DFT results

Formula & Space group & Case & observed & Theory & Remark & Result \\
\hline
Hf$_3$Zr$_3$Ga$_2$O$_2$ & Cm, no. 8 & - & - & r2SCAN meta-GGA & - & formation energy from the elements -1.44 eV atom⁻¹ \\
Pd$_2$Ga$_2$Al & P-3m1, no. 164 & (11-20) face, 8.4 Å thick film & - & r2SCAN+rVV10 & doubtful & DOS within ~0.2 eV of E$_F$ 0.378 states/eV per atom \\
InGaAs2 & I-42d & Ge substituting for Ga, 25% Ge & undoped Ga0.5In0.5As (alloy, F-43m): band gap = 0.75 eV & HSE06 hybrid DFT & - & computed maximum gap around the Fermi energy 0.208 eV; computed gap between the highest occupied and lowest unoccupied levels 0.000 eV \\
ordered NbW$_{0.5}$Mo$_{0.5}$ & F-43m, no. 216 & neutral Nb vacancy (next to 4 Mo and 4 Nb), 32-atom simulation cell, with respect to the elemental phases & - & rMS-RPBEl & doubtful: it includes the strain energy of another functional's geometry & formation enthalpy 3.57 eV \\
Bi$_2$O$_2$BrI & P4mm, no. 99 & two-dimensional crystal, 1L & - & mTASK & doubtful & conduction band minimum below the vacuum level 4.03 eV \\
YNi$_4$Ga$_2$Al & R-3m, no. 166 & (10-10) face, 4.6 Å thick film & - & HISS & - & computed bandgap energy 0.00 eV \\
Li2ZrF6 & P-31m & (11-20) surface, 7.5 Å film & - & DFT (PBEsol) & - & ionization potential 7.69 eV \\
BaLaPd$_2$Sb$_2$ & P-3m1, no. 164 & (11-20) face, 4.6 Å thick film & - & HSE06 hybrid DFT & - & DOS within ~0.2 eV of E$_F$ 0.935 states/eV per atom \\